Computed values

| Formula | Symmetry | Case | Theory | Remark | Result |
|---|---|---|---|---|---|
| Ba3ScRu2O9 | P-3m1 | neutral O vacancy (next to 1 Ru and 1 Sc), 30-atom cell | DFT-PBEsol | doubtful | near-Fermi-level density of states (DOS, window half-width ≈ 0.4 eV) 0.452 states/eV per atom; spin polarisation of the electronic states near the Fermi level 2.96 %; total spin magnetic moment of the cell 4.044 Bohr magnetons; maximum spin magnetic moment on a single atom 1.128 Bohr magnetons |
| trigonal U4ReOsAl6(10-10) slab | P-3m1, no. 164 | 4.5 Å thin film | DFT-PBEsol | doubtful: the cells may differ in a second way, such as a distortion that only some of them made, so their differences needn't come from the stated change | net spin moment 0.4 μB/atom |
| monoclinic ZrVSi2O7 | C2, no. 5 | neutral point defect Va_O (site 3 of 4), 33-atom host supercell | DFT-PBEsol | - | largest displacement of a host atom 0.273 Å |
| Mg2Sc3Zr | P4/mmm | - | hybrid DFT (HSE06) | - | elastic constant C33 72.67 GPa; elastic constant C44 62.73 GPa; Poisson's ratio (Voigt–Reuss–Hill average) 0.225; longitudinal wave velocity of the polycrystalline aggregate 5.833 km/s; isotropic aggregate VS 3.473 km/s; Debye temperature from elastic constants 398.2 K |
| Au3Ag | P63/mmc | neutral Au vacancy, 24-atom cell | DFT (r2SCAN) | - | mean radial displacement of the defect's first coordination shell (positive outward) -0.043 Å; largest displacement of a host atom 0.093 Å |
| B4PAsBiSb | Pm | - | PET-OMAD-S (machine-learned potential) | - | Hill shear modulus 73.36 GPa; E_VRH 181.4 GPa; Γ-point frequency of the computational cell's topmost phonon branch 758.2 cm-1; mixing energy relative to B4PAsSb2 and B4PAsBi2 in the R3m structure 1.441 meV per atom; Poisson's ratio (Voigt–Reuss–Hill average) 0.236; longitudinal wave velocity of the polycrystalline aggregate 5.774 km/s |
| tetragonal Ag3CuAl2(110) slab | P4mm, no. 99 | 4.3 Å thin film | DFT (LDA) | - | calculated bandgap 0.0 eV |
| monoclinic Lu2CCl2 | C2/m, no. 12 | - | PBEsol+D3(BJ) | - | atomic volume 19 Å³ per atom |
| VFePt2 | Pmmn | (001) surface, 9.4 Å film | DFT-PBEsol | doubtful | surface energy per unit area 2.2 J m-2 |
| monoclinic Y6AuAg5 | P2/m, no. 10 | point defect La_Y (14-fold site), 1/12 substitution | r2SCAN-L | doubtful: it includes the strain energy of another functional's geometry | energy of substitution 0.2 eV |
| rhombohedral FrKCl2(11-20) slab | R-3m, no. 166 | 4.7 Å thin film | HSE12s+SOC | - | calculated smallest direct gap 5.588 eV |
| TiCo | Cmcm | - | MEAM (force field) | doubtful: it relaxed to a cell whose proportions differ from the given one's by over 8% | atomic volume 13 Å³ per atom |